{"compound": "Ba2(BO3)Br", "space_group": "P-3m1", "system": "K on the Ba site (K_Ba), Wyckoff position 2d (1/3, 2/3, 0.7)", "method": "r2SCAN with HSE06 band edges", "remark": "further charges may be stable", "spectral width of the emission at T = 300 K (e⁻ capture, initial q = 0) [eV]": 0.71}
{"compound": "C", "space_group": "Fd-3m", "system": "Mg in an interstitial position (Mg_i)", "method": "HSE06", "remark": "further charges may be stable", "spectral width of the emission at T = 300 K (e⁻ capture, initial q = +2) [eV]": 0.72}